DFT results

r2SCAN+U run on RbMnF4·H2O [C2/c], (101) surface, ending in Rb over FH finished: sphere-integrated magnetisation of the outermost manganese atoms = 3.24 μB
r2SCAN with HSE06 band edges run on rock-salt BaO [Fm-3m], O vacancy (V_O), under the most favorable growth conditions for the defect (remark: further charges may be stable) finished: formation energy at the VBM for charge state +2 = -4.85 eV, formation energy at the VBM for charge state +1 = -2.55 eV